First-principles data

* hexagonal K1 P1 Pt1 (P-6m2, No. 187): DFT (r2SCAN) ρ 6.15 g/cm³, energy above the convex hull of competing phases 130 meV per atom, E_coh 3.93 eV/atom, electronic density of states at the Fermi level N(E_F) 0.72 per eV per atom
* half-Heusler HfNiSn: DFT (r2SCAN) ρ 10.53 g/cm³, energy above the convex hull of competing phases -199 meV per atom, E_coh 5.44 eV/atom [experimental value: density 10.5 g/cm³ (AgAsMg type, powder, X-ray density)]
* beta-B2O3: DFT-PBEsol ρ 3.09 g/cm³ [experimental value: density 3.11 g/cm³ (B2O3-II)]
* trigonal Mg1 Mo1 Zn8 (P-3m1, No. 164): DFT (r2SCAN) ρ 7.32 g/cm³, energy above the convex hull of competing phases 64 meV per atom, E_coh 1.93 eV/atom, electronic density of states at the Fermi level N(E_F) 0.21 per eV per atom
* α-BeCl2 (Ibam, No. 72): r2SCAN+D3 ρ 2.02 g/cm³, energy above the convex hull of competing phases 15 meV per atom [experimental value: density 1.899 g/cm³ (α' (metastable, orthorhombic body-centred, SiS2 type))]
* hexagonal Cr1 P4 V3 (P-6m2, No. 187): DFT (r2SCAN) ρ 5.23 g/cm³, energy above the convex hull of competing phases 93 meV per atom, E_coh 4.62 eV/atom, electronic density of states at the Fermi level N(E_F) 0.39 per eV per atom
* orthorhombic B2 Co2 Mg1 (Cmmm, No. 65): DFT (r2SCAN) ρ 5.61 g/cm³, energy above the convex hull of competing phases 52 meV per atom, E_coh 4.87 eV/atom, electronic density of states at the Fermi level N(E_F) 0.33 per eV per atom
* Ca2BeTiO5 (Imma): DFT (r2SCAN) ρ 3.68 g/cm³, E_coh 6.22 eV/atom
* KMg2F5 (P-62m): DFT (r2SCAN) ρ 2.73 g/cm³, energy above the convex hull of competing phases 127 meV per atom, E_coh 4.63 eV/atom
* rhombohedral Al2 Mg1 Se4 (R-3m, No. 166): DFT (r2SCAN) ρ 3.79 g/cm³, energy above the convex hull of competing phases 29 meV per atom, E_coh 3.85 eV/atom
* rhombohedral Ho1 N2 Zr1 (R-3m, No. 166): DFT (r2SCAN) ρ 9.08 g/cm³, energy above the convex hull of competing phases -9 meV per atom, electronic density of states at the Fermi level N(E_F) 0.23 per eV per atom
* hexagonal Br1 Na1 (P6_3/mmc, No. 194): DFT (r2SCAN) ρ 2.66 g/cm³, E_coh 2.95 eV/atom [experimental value: Br1 Na1 (Fm-3m): cohesive energy 3.05 eV per atom (from formation heats); Br1 Na1 (phase not stated): density 3.2 g/cm³ (298 K, cubic crystals)]
* tetragonal Au2 O4 Pd1 (I4_1/a, No. 88): DFT (r2SCAN) ρ 10.57 g/cm³, energy above the convex hull of competing phases 49 meV per atom, E_coh 3.44 eV/atom
* tetragonal Au2 K1 Sn2 (P4/nmm, No. 129): DFT (r2SCAN) ρ 8.58 g/cm³, energy above the convex hull of competing phases 11 meV per atom, E_coh 3.15 eV/atom, electronic density of states at the Fermi level N(E_F) 0.43 per eV per atom
* rhombohedral Li3 Sn1 (R-3m, No. 166): DFT (r2SCAN) ρ 3.23 g/cm³, energy above the convex hull of competing phases -4 meV per atom, E_coh 2.43 eV/atom, electronic density of states at the Fermi level N(E_F) 0.15 per eV per atom
* monoclinic Cr1 P4 Ru1 (P2/m, No. 10): DFT (r2SCAN) ρ 5.19 g/cm³, energy above the convex hull of competing phases 69 meV per atom, E_coh 4.41 eV/atom
* hexagonal Pd1 S2 V1 (P6_3/mmc, No. 194): DFT (r2SCAN) ρ 5.78 g/cm³, energy above the convex hull of competing phases 92 meV per atom, E_coh 4.50 eV/atom, electronic density of states at the Fermi level N(E_F) 0.51 per eV per atom
* orthorhombic Hf1 Sc2 Se4 (Cmmm, No. 65): DFT-PBEsol ρ 6.44 g/cm³, electronic density of states at the Fermi level N(E_F) 0.43 per eV per atom
* tetragonal Cl5 Cs3 I2 Sn2 (I4/mmm, No. 139): r2SCAN+rVV10 ρ 3.90 g/cm³, E_coh 3.20 eV/atom
* TiV3Mn4As4 (P-43m): DFT-PBE ρ 6.62 g/cm³, energy above the convex hull of competing phases 206 meV per atom, E_coh 4.31 eV/atom, electronic density of states at the Fermi level N(E_F) 0.59 per eV per atom
* tetragonal Ag1 Te2 Y1 (P-42_1m, No. 113): r2SCAN+rVV10 ρ 6.40 g/cm³, energy above the convex hull of competing phases 2 meV per atom, E_coh 4.21 eV/atom [experimental value: density 6.45 g/cm³ (tetragonal, AgGdTe2 type, X-ray)]
* orthorhombic Ba1 Cu8 O16 Sr3 (Cmmm, No. 65): DFT (r2SCAN) ρ 4.81 g/cm³, energy above the convex hull of competing phases 21 meV per atom, E_coh 4.44 eV/atom
* rhombohedral Ca2 I1 Sb1 (R-3m, No. 166): r2SCAN+rVV10 ρ 4.00 g/cm³, energy above the convex hull of competing phases 14 meV per atom, E_coh 3.65 eV/atom
* Nb4NiGe (P4/mcc): DFT (r2SCAN) ρ 8.52 g/cm³, energy above the convex hull of competing phases 38 meV per atom, E_coh 6.01 eV/atom, electronic density of states at the Fermi level N(E_F) 0.89 per eV per atom
* BaTh2C6 (C2/m): vdW-DF3-opt2 ρ 7.32 g/cm³, energy above the convex hull of competing phases 101 meV per atom, electronic density of states at the Fermi level N(E_F) 0.38 per eV per atom
* tetragonal Cs2 F4 O1 Ti1 (P4/nmm, No. 129): r2SCAN+rVV10 ρ 3.99 g/cm³, energy above the convex hull of competing phases 6 meV per atom, E_coh 5.01 eV/atom
* hexagonal H1 Lu3 Si5 (P-62m, No. 189): DFT (r2SCAN) ρ 7.34 g/cm³, energy above the convex hull of competing phases 30 meV per atom, E_coh 4.87 eV/atom, electronic density of states at the Fermi level N(E_F) 0.16 per eV per atom
* HgAuPS4 (C2): r2SCAN+D4 ρ 5.37 g/cm³
* orthorhombic Cl2 K1 Na1 (Imma, No. 74): r2SCAN+rVV10 ρ 2.11 g/cm³, energy above the convex hull of competing phases 40 meV per atom, E_coh 3.35 eV/atom [experimental value: Na0.5K0.5Cl (alloy, Fm-3m): density 2.0368 g/cm³ (directly measured bulk density, includes Schottky defects)]
* tetragonal Ca3 Cu2 Fe1 N4 (P-4m2, No. 115): DFT (r2SCAN) ρ 4.26 g/cm³, energy above the convex hull of competing phases 71 meV per atom, E_coh 4.37 eV/atom, electronic density of states at the Fermi level N(E_F) 0.50 per eV per atom
* Cs2AlBS4 (P-1): DFT (r2SCAN) ρ 2.77 g/cm³, energy above the convex hull of competing phases 67 meV per atom, E_coh 4.10 eV/atom
* hexagonal Hf3 In2 Ru1 Zr3 (P-62m, No. 189): DFT (r2SCAN) ρ 9.70 g/cm³, energy above the convex hull of competing phases 58 meV per atom, E_coh 5.60 eV/atom, electronic density of states at the Fermi level N(E_F) 1.13 per eV per atom